DFT results

We ran PBEsol on HSE06 geometries on nickel incorporated on the titanium sublattice (Ni_Ti) in tetragonal strontium titanate (charge -1, spin 1/2, about C1 symmetry, nucleus: Ti with 6 O at 1.89 to 2.04 Å, 3.89 Å from the atom with the most spin) (remark: hardly checked against measurements for such a metal; some of the distortion may be the host's own) and found that its A_iso(⁴⁷Ti) is -1.64 MHz and its axial component of the ⁴⁷Ti hyperfine tensor, (A∥ − a_iso)/2 is -0.17 MHz.

When Si on C's site next to Ti on Si's site in 4H-SiC (P63mc) (4H polytype, charge +1, spin 1/2, on the quasi-cubic site of C and the quasi-cubic site of Si, about C3v symmetry, nucleus: Ti with 4 C at 1.97 to 2.16 Å and 4 Si at 2.49 to 2.57 Å, part of the defect, 2.49 Å from the atom with the most spin) is calculated with PBEsol on HSE06 geometries (remark: transition-metal guests' couplings missed their lab check; much of the isotropic part may be the PAW potential's error; the orbital term is left out, and may be large), the A_iso(⁴⁷Ti) is 3.14 MHz.

We ran DD-PBE0 on HSE06 geometries on the fluorine-magnesium pair (F_O–Mg_Ti) in anatase titanium dioxide (I4_1/amd) (charge 0, spin 1/2, about C2v symmetry, nucleus: Ti with 6 O at 1.84 to 2.07 Å, 2.07 Å from the atom with the most spin, mean of 2 alike) (remark: this charge is never the stable one) and found that its A_iso(⁴⁷Ti) is 3.05 MHz, its axial component of the ⁴⁷Ti hyperfine tensor, (A∥ − a_iso)/2 is -0.18 MHz, its C_Q(⁴⁷Ti) is 16.2 MHz and its spin-up minus spin-down electron count in the atom's Voronoi cell is -0.023 electrons.

When the phosphorus-titanium pair (P_Si–Ti_Hf) in hafnium silicate (HfSiO4) (I4_1/amd) (charge -3, spin 1, about C1 symmetry, nucleus: Ti with 7 O at 2.10 to 2.44 Å, part of the defect and with the most spin) is calculated with PBEsol on HSE06 geometries (remark: transition-metal guests' couplings missed their lab check; much of the isotropic part may be the PAW potential's error; the orbital term is left out, and may be large), the A_iso(⁴⁷Ti) is 30.0 MHz.

We ran r2SCAN on HSE06 geometries on the fluorine-titanium pair (F_O–Ti_Hf) in m-hafnium oxide (charge 0, spin 1/2, on the O site with 3 Hf at a mean 2.08 Å, about C1 symmetry, nucleus: Ti with 6 O at 2.00 to 2.32 Å and 1 F at 2.21 Å, part of the defect and with the most spin) (remark: transition-metal guests' couplings missed their lab check; much of the isotropic part may be the PAW potential's error; the orbital term is left out, and may be large; in a test radical the isotropic part was over 25% off the all-electron value) and found that its A_iso(⁴⁷Ti) is 28.8 MHz.

We ran r2SCAN on HSE06 geometries on La on Zr's site next to Ti on Zr's site in monoclinic ZrO2 (P21/c) (charge 0, spin 1/2, about C1 symmetry, nucleus: Ti with 6 O at 1.85 to 2.14 Å, part of the defect, 2.89 Å from the atom with the most spin) (remark: transition-metal guests' couplings missed their lab check; a lower, rearranged state exists; in a test radical the isotropic part was over 25% off the all-electron value) and found that its A_iso(⁴⁷Ti) is 2.43 MHz and its axial component of the ⁴⁷Ti hyperfine tensor, (A∥ − a_iso)/2 is -0.17 MHz.

We ran DD-PBE0 on HSE06 geometries on the nitrogen-titanium pair (N_O–Ti_In) in cubic indium oxide (charge +1, spin 1/2, on the In site with 6 O at a mean 2.19 Å, about C1 symmetry, nucleus: Ti with 5 O at 1.90 to 2.19 Å and 1 N at 2.02 Å, part of the defect, 2.02 Å from the atom with the most spin) (remark: transition-metal guests' couplings missed their lab check; this charge is never the stable one) and found that its A_iso(⁴⁷Ti) is 5.16 MHz and its axial component of the ⁴⁷Ti hyperfine tensor, (A∥ − a_iso)/2 is 0.13 MHz.

We ran HSE06 on interstitial Ti in diamond-cubic Ge (Fd-3m) (at the measured lattice, charge +2, spin 1, about C3v symmetry, nucleus: Ti with 10 Ge at 2.57 to 2.93 Å, part of the defect and with the most spin) (remark: transition-metal guests' couplings missed their lab check; much of the isotropic part may be the PAW potential's error; the orbital term is left out, and may be large) and found that its A_iso(⁴⁷Ti) is 22.0 MHz.

When Ti on Hf's site next to interstitial H in HfZrO4 (Pc) (polar orthorhombic phase, Hf and Zr in alternate (001) planes, charge -2, spin 1/2, about C1 symmetry, nucleus: Ti with 7 O at 2.05 to 2.51 Å, part of the defect and with the most spin) is calculated with r2SCAN on HSE06 geometries (remark: transition-metal guests' couplings missed their lab check; much of the isotropic part may be the PAW potential's error; the orbital term is left out, and may be large; in a test radical the isotropic part was over 25% off the all-electron value), the A_iso(⁴⁷Ti) is 25.6 MHz.